DFT results

r2SCAN+rVV10 predicts that Ag₂ZnPtS₄ (R-3m) has an atomic volume of 17 Å3/atom. DFT-r2SCAN gives Al₇C (R-3m) an atomic volume of 15 Å3/atom. DFT-r2SCAN predicts that Ti3Cr3SnGeSi (P-6) has an atomic volume of 16 Å3/atom. r2SCAN+rVV10 predicts that BiRuO₅ (P-1) has an atomic volume of 13 Å3/atom. r2SCAN+rVV10 predicts that SnTe₂ (P-3m1) has an atomic volume of 32 Å3/atom. r2SCAN+U gives AlMo2(BO3)3 (C2/c) an atomic volume of 9 Å3/atom. DFT-r2SCAN predicts that NiCoSe₄ (Pnma) has an atomic volume of 19 Å3/atom. r2SCAN+U gives Fe₃ScO₆ (C2/c) an atomic volume of 11 Å3/atom. DFT-r2SCAN predicts that Ta₈Fe₁₆Zn₃Ge₅ (P4/mmm) has an atomic volume of 13 Å3/atom. DFT-r2SCAN gives Pt₃Cr₃Te₄ (Cmmm) an atomic volume of 24 Å3/atom. HSE06+D3 gives ZrN₂O₅ (P-1) an atomic volume of 13 Å3/atom. DFT-PBEsol predicts that NaSrAuHgAs₂ (Pmma) has an atomic volume of 24 Å3/atom.